Computed values

When gaseous RhMeF⁻ (triplet, anion of: fluoro(methyl)rhodium) is calculated with B2GP-PLYP-D3(BJ)//ωB97X-D3(BJ) (remark: the singlet is spin-contaminated, so the true gap is probably about twice this), the electronic energy of the singlet relative to the triplet is 0.46 eV.

We ran ωB97M-V//ωB97X-D3(BJ) on gaseous IrH (name: iridium monohydride) (remark: the singlet is spin-contaminated, so the true gap is probably about twice this) and found that its electronic energy of the singlet relative to the triplet is 0.23 eV.

We ran ωB97M-V//ωB97X-D3(BJ) on gaseous Mo(O)Me⁻ (triplet, anion of: methyloxomolybdenum) (remark: the singlet is spin-contaminated, so the true gap is probably about twice this; a ground state's spin is unsure) and found that its electronic energy of the singlet relative to the triplet is 0.33 eV.

We ran ωB97M-V//ωB97X-D3(BJ) on gaseous Ni(allyl)⁻ (triplet, anion of: (allyl)nickel) (remark: the singlet is spin-contaminated, so the true gap is probably about twice this) and found that its electronic energy of the singlet relative to the triplet is 0.11 eV.

We ran r2SCAN-D4//ωB97X-D3(BJ) on gaseous MoI5⁻ (triplet, anion of: molybdenum pentaiodide) (remark: the singlet is spin-contaminated, so the true gap is probably about twice this) and found that its electronic energy of the singlet relative to the triplet is 0.37 eV.

We ran B2GP-PLYP-D3(BJ)//ωB97X-D3(BJ) on gaseous MoF2(NH2)⁺ (triplet, cation of: amidodifluoromolybdenum) (remark: the singlet is spin-contaminated, so the true gap is probably about twice this) and found that its electronic energy of the singlet relative to the triplet is 0.25 eV.

We ran PBE0-D3(BJ)//ωB97X-D3(BJ) on gaseous Ni(OMe)⁺ (triplet, cation of: methoxonickel) (remark: the singlet is spin-contaminated, so the true gap is probably about twice this) and found that its electronic energy of the singlet relative to the triplet is 0.36 eV.

When gaseous Nb(OMe)2⁻ (triplet, anion of: dimethoxoniobium) is calculated with ωB97M-V//ωB97X-D3(BJ) (remark: the singlet is spin-contaminated, so the true gap is probably about twice this), the electronic energy of the singlet relative to the triplet is 0.38 eV.

We ran B2GP-PLYP-D3(BJ)//ωB97X-D3(BJ) on gaseous NiCp(OH) (name: (cyclopentadienyl)(hydroxo)nickel) (remark: the singlet is spin-contaminated, so the true gap is probably about twice this) and found that its electronic energy of the singlet relative to the triplet is 0.53 eV.

When gaseous TaCl(OEt)⁺ (triplet, cation of: chloro(ethoxo)tantalum) is calculated with PBE0-D3(BJ)//ωB97X-D3(BJ) (remark: the singlet is spin-contaminated, so the true gap is probably about twice this; a ground state's spin is unsure), the electronic energy of the singlet relative to the triplet is 0.15 eV.

When gaseous WF2(NH2)⁻ (triplet, anion of: amidodifluorotungsten) is calculated with ωB97M-V//ωB97X-D3(BJ) (remark: the singlet is spin-contaminated, so the true gap may differ much), the electronic energy of the singlet relative to the triplet is 0.24 eV.

When gaseous IrCp(N2) (name: (cyclopentadienyl)(dinitrogen)iridium) is calculated with r2SCAN-D4//ωB97X-D3(BJ) (remark: the singlet is spin-contaminated, so the true gap is probably about twice this), the electronic energy of the singlet relative to the triplet is 0.17 eV.

When gaseous V(O)H2⁻ (triplet, anion of: dihydridooxovanadium) is calculated with r2SCAN-D4//ωB97X-D3(BJ) (remark: the singlet is spin-contaminated, so the true gap is probably about twice this), the electronic energy of the singlet relative to the triplet is 0.19 eV.

When gaseous Ni(MeCp)⁺ (triplet, cation of: (methylcyclopentadienyl)nickel) is calculated with B2GP-PLYP-D3(BJ)//ωB97X-D3(BJ) (remark: the singlet is spin-contaminated, so the true gap is probably about twice this; a ground state's spin is unsure), the electronic energy of the singlet relative to the triplet is -0.11 eV.

When gaseous IrF2Cl (name: chlorodifluoroiridium) is calculated with PBE0-D3(BJ)//ωB97X-D3(BJ) (remark: the singlet is spin-contaminated, so the true gap is probably about twice this), the electronic energy of the singlet relative to the triplet is 0.33 eV.

We ran r2SCAN-D4//ωB97X-D3(BJ) on gaseous Zr(OH)2 (name: dihydroxozirconium) (remark: the singlet is spin-contaminated, so the true gap may differ much; a ground state's spin is unsure) and found that its electronic energy of the singlet relative to the triplet is 0.08 eV.

We ran r2SCAN-D4//ωB97X-D3(BJ) on gaseous MoH2Cl3⁻ (triplet, anion of: trichlorodihydridomolybdenum) (remark: the singlet is spin-contaminated, so the true gap may differ much) and found that its electronic energy of the singlet relative to the triplet is 0.37 eV.

When gaseous Mo(MeCp)(CO)⁺ (triplet, cation of: carbonyl(methylcyclopentadienyl)molybdenum) is calculated with B2GP-PLYP-D3(BJ)//ωB97X-D3(BJ) (remark: the singlet is spin-contaminated, so the true gap is probably about twice this), the electronic energy of the singlet relative to the triplet is 0.28 eV.

When gaseous ReO2⁺ (triplet, cation of: rhenium dioxide) is calculated with r2SCAN-D4//ωB97X-D3(BJ) (remark: the singlet is spin-contaminated, so the true gap may differ much; a ground state's spin is unsure), the electronic energy of the singlet relative to the triplet is 0.08 eV.

When gaseous Mo(EtCp)2 (name: bis(ethylcyclopentadienyl)molybdenum) is calculated with PBE0-D3(BJ)//ωB97X-D3(BJ) (remark: the singlet is spin-contaminated, so the true gap is probably about twice this), the electronic energy of the singlet relative to the triplet is 0.28 eV.

When gaseous CrO2Br⁻ (triplet, anion of: bromodioxochromium) is calculated with r2SCAN-D4//ωB97X-D3(BJ) (remark: the singlet is spin-contaminated, so the true gap is probably about twice this), the electronic energy of the singlet relative to the triplet is 0.23 eV.

We ran r2SCAN-D4//ωB97X-D3(BJ) on gaseous TiCpCl2⁻ (triplet, anion of: dichloro(cyclopentadienyl)titanium) (remark: the singlet is spin-contaminated, so the true gap is probably about twice this) and found that its electronic energy of the singlet relative to the triplet is 0.27 eV.

We ran B2GP-PLYP-D3(BJ)//ωB97X-D3(BJ) on gaseous CuS⁺ (triplet, cation of: copper monosulfide) (remark: the singlet is spin-contaminated, so the true gap is probably about twice this) and found that its electronic energy of the singlet relative to the triplet is 0.42 eV.

When gaseous MoF3(NH2) (name: amidotrifluoromolybdenum) is calculated with r2SCAN-D4//ωB97X-D3(BJ) (remark: the singlet is spin-contaminated, so the true gap may differ much), the electronic energy of the singlet relative to the triplet is 0.27 eV.

When gaseous Ti(NH2)2 (name: diamidotitanium) is calculated with B2GP-PLYP-D3(BJ)//ωB97X-D3(BJ) (remark: the singlet is spin-contaminated, so the true gap is probably about twice this), the electronic energy of the singlet relative to the triplet is 0.39 eV.

When gaseous WCpH (name: (cyclopentadienyl)hydridotungsten) is calculated with r2SCAN-D4//ωB97X-D3(BJ) (remark: the singlet is spin-contaminated, so the true gap is probably about twice this), the electronic energy of the singlet relative to the triplet is 0.10 eV.

We ran PBE0-D3(BJ)//ωB97X-D3(BJ) on gaseous WF3Cl2⁻ (triplet, anion of: dichlorotrifluorotungsten) (remark: the singlet is spin-contaminated, so the true gap is probably about twice this) and found that its electronic energy of the singlet relative to the triplet is 0.37 eV.

We ran B2GP-PLYP-D3(BJ)//ωB97X-D3(BJ) on gaseous MoMe(CO)2⁻ (triplet, anion of: dicarbonyl(methyl)molybdenum) (remark: a ground state's spin is unsure) and found that its electronic energy of the singlet relative to the triplet is -0.19 eV.

When gaseous HfCp⁻ (triplet, anion of: (cyclopentadienyl)hafnium) is calculated with PBE0-D3(BJ)//ωB97X-D3(BJ) (remark: more diffuse functions might bind the anion more), the electronic energy of the singlet relative to the triplet is 0.30 eV.

When gaseous RhCp(PMe3) (name: (cyclopentadienyl)(trimethylphosphine)rhodium) is calculated with PBE0-D3(BJ)//ωB97X-D3(BJ) (remark: the singlet is spin-contaminated, so the true gap may differ much; a ground state's spin is unsure), the electronic energy of the singlet relative to the triplet is 0.12 eV.

When gaseous RhCp(NCMe) (name: (acetonitrile)(cyclopentadienyl)rhodium) is calculated with PBE0-D3(BJ)//ωB97X-D3(BJ) (remark: the singlet is spin-contaminated, so the true gap is probably about twice this), the electronic energy of the singlet relative to the triplet is 0.19 eV.

We ran B2GP-PLYP-D3(BJ)//ωB97X-D3(BJ) on gaseous SnI⁻ (triplet, anion of: tin monoiodide) (remark: the singlet is spin-contaminated, so the true gap is probably about twice this) and found that its electronic energy of the singlet relative to the triplet is 0.24 eV.